Computed values

RhIn4 (001) [P4/mmm, no. 123], 6.0 Å thick film | DFT (LDA) (remark: doubtful: it includes the strain energy of another functional's geometry) | surface energy per unit area: 0.8 J/m²
In2Se (001) [Cmcm, no. 63], 12.0 Å thick film | DFT-PBEsol | surface energy per unit area: 0.2 J/m²
CsRh2As2 [I4/mmm], (100) surface, 8.0 Å film | DFT-r2SCAN | surface energy per unit area: 0.9 J/m²
PdCu4 (010) [C2/m, no. 12], 7.3 Å thick film | mBEEF (remark: doubtful: it includes the strain energy of another functional's geometry) | surface energy per unit area: 1.4 J/m²
Ta5Rh (010) [Cmmm, no. 65], 6.8 Å thick film | r²SCAN+SOC (remark: doubtful: it includes the strain energy of another functional's geometry) | surface energy per unit area: 3.0 J/m²
Ba2Pt4InSn (10-10) [P-3m1, no. 164], 8.0 Å thick film | DFT-HSE06 (remark: doubtful: it includes the strain energy of another functional's geometry) | surface energy per unit area: 1.1 J/m²
UAuSn (11-20) [P6_3/mmc, no. 194], 10.0 Å thick film | DFT (LDA) (remark: doubtful: it includes the strain energy of another functional's geometry) | surface energy per unit area: 1.2 J/m²
Pb4SnS5 [I4/m], (100) surface, 13.9 Å film | PET-OMat-S (machine-learned potential) | surface energy per unit area: 0.3 J/m²
Zr2Ru3PdSi3 (010) [Amm2, no. 38], 5.4 Å thick film | DFT-PBEsol | surface energy per unit area: 2.5 J/m²
GeSb2Te4 (10-11) [R-3m, no. 166], 11.0 Å thick film | DFT (LDA) (remark: doubtful: it includes the strain energy of another functional's geometry) | surface energy per unit area: 0.4 J/m²
Ti5Ru3 [P4/mmm], (110) surface, 4.3 Å film | HISS (remark: doubtful: it includes the strain energy of another functional's geometry) | surface energy per unit area: 2.6 J/m²
HfZrAg (110) [I4mm, no. 107], 11.3 Å thick film | DFT (LDA) (remark: doubtful: it includes the strain energy of another functional's geometry) | surface energy per unit area: 2.0 J/m²
YIrPtSi2 (100) [P4/nmm, no. 129], 4.1 Å thick film | PET-MAD-S 1.6 (machine-learned potential) | surface energy per unit area: 1.8 J/m²
Nb7Ir6 (10-11) [R-3m, no. 166], 13.4 Å thick film | DFT-HSE06 (remark: doubtful: it includes the strain energy of another functional's geometry) | surface energy per unit area: 2.9 J/m²
Al3PAs2 (10-10) [P6_3mc, no. 186], 3.4 Å thick film | r²SCAN+D3(BJ) | surface energy per unit area: 0.8 J/m²
CsPSSe2 [Immm], (110) surface, 17.0 Å film | DFT (LDA) (remark: doubtful: it includes the strain energy of another functional's geometry) | surface energy per unit area: 0.1 J/m²
CsTl2NbTe4 (100) [I-42m, no. 121], 20.5 Å thick film | MACE-MPA-0 (machine-learned potential) | surface energy per unit area: 0.1 J/m²
Cs2CuBrCl6 (100) [I4/mmm, no. 139], 11.2 Å thick film | PET-OMAD-S (machine-learned potential) | surface energy per unit area: 0.1 J/m²
RaAg2SnSe4 (010) [I222, no. 23], 11.3 Å thick film | BEEF-vdW (remark: doubtful: it includes the strain energy of another functional's geometry) | surface energy per unit area: 0.2 J/m²
Nb2Te3 [P21/m], (010) surface, 8.9 Å film | DFT-r2SCAN | surface energy per unit area: 0.7 J/m²
V [Im-3m], (111) surface, 16.2 Å film | WC (remark: doubtful: it includes the strain energy of another functional's geometry) | surface energy per unit area: 2.9 J/m² [experiment: V (bcc, Im-3m): mean surface energy = 2.5 J/m²]
Ba6PN2 (010) [C2/m, no. 12], 6.2 Å thick film | DFT-HSE06 (remark: doubtful: it includes the strain energy of another functional's geometry) | surface energy per unit area: 0.3 J/m²
AuAg4 (001) [I4/mmm, no. 139], 10.3 Å thick film | EAM (force field) | surface energy per unit area: 1.0 J/m²
B8 BaO (10-10), 13.0 Å thick film | mBEEF (remark: doubtful: it includes the strain energy of another functional's geometry) | surface energy per unit area: 0.6 J/m²